First-principles data

- zinc-blende GaAs (F-43m), +0.75% shear strain between [110] and [001]: DFT (PBEsol) mean distance to the nearest neighbour 2.460 Å, shortest distance from As to its first shell of neighbours 2.460 Å, longest distance from As to its first shell of neighbours 2.468 Å
- cubic Cu (#225), under 8 GPa: DFT (PBEsol) electron-phonon coupling constant λ 0.108, electrons' mean free path at 300 K 44.27 nm [experiment: Cu (Fm-3m) at ambient pressure: electron–phonon coupling constant 0.08 (femtosecond pump-probe reflectivity)]